1. alpha-cristobalite SiO₂ (101) surface carrying 4.9 × 10¹⁴ single silanols/cm², band of the rock of CH3 bonded to Si (the highest in wavenumber of 3 such; 3 modes per cell) at the reacting site before the step O-SiMe3* + ZrCl4 → O-ZrCl3* + SiMe3Cl (earlier: SiMe3(NMe2) binds at O-H and loses NMe2 as HNMe2), 1.6 nm² per periodic cell: r2SCAN+rVV10 (remark: such values missed their lab check in r2SCAN+rVV10) intensity-weighted mean harmonic frequency 856 cm-1, harmonic vibrational frequency upon H-to-D isotopic substitution 753 cm-1